Simulation summary

crystal & system & theory & remark & ¹⁷O quadrupolar coupling constant C_Q [MHz] \\
\hline
a-InGaZnO$_{4}$ cooled at a rate of 3 × 10¹² K/s & O atom (bonded to 1 In, 1 Ga and 2 Zn; to 1 In, 1 Ga and 1 Zn without the defect; 3.87 Å from the defect) at an O vacancy holding two H (charge +2; as one H on metal and a hydroxyl; the missing O was bonded to 2 In, 1 Ga and 1 Zn; nearest metals Ga at 1.9 Å, Zn at 2.1 Å, In at 2.3 Å, In at 2.5 Å and Zn at 3.3 Å) & LAK on r2SCAN geometries & such values missed their lab check; a learned potential made the glass; the sign means little, as η is near 1 & 3.83 \\
amorphous indium gallium oxide with an atomic In:Ga ratio of 1:1 & O atom (bonded to 2 In and 2 Ga; 3.17 Å from the defect) at interstitial H (charge +1; as a hydroxyl; nearest metals Ga at 2.4 Å, In at 2.6 Å, In at 2.6 Å, In at 2.9 Å and In at 3.2 Å) & HSE06 on r2SCAN geometries & such values missed their lab check; a learned potential made the glass & 3.68 \\
amorphous In-Ga-Zn oxide (In:Ga:Zn = 1:3:2) & O atom (bonded to 3 Ga at 1.87 to 1.88 Å), defect-free, quenched sample 4 & HSE06 on r2SCAN geometries & such values missed their lab check; a learned potential made the glass & 6.14 \\
a-InGaZnO (In:Ga:Zn = 3:1:1) & O atom (bonded to 3 In and 1 Zn; 2.85 Å from the defect) at an O vacancy (charge 0; the missing O was bonded to 3 In and 1 Ga; nearest metals Ga at 1.6 Å, In at 1.8 Å, In at 2.4 Å, In at 2.7 Å and In at 3.4 Å) & HSE06 on r2SCAN geometries & such values missed their lab check; a learned potential made the glass & 2.24 \\